Simulation summary

MgO (Fm-3m, #225), substitutional Fe on the Mg site, charge -1, spin 3/2, about D2h symmetry, nucleus: Mg with 6 O at 2.01 to 2.11 Å, 4.23 Å from the atom with the most spin, mean of 2 alike by DD-PBE0 on HSE06 geometries => quadrupole coupling eQVzz/h of ²⁵Mg -4.80 MHz, net spin on the atom (in its Voronoi cell) 0.002 electrons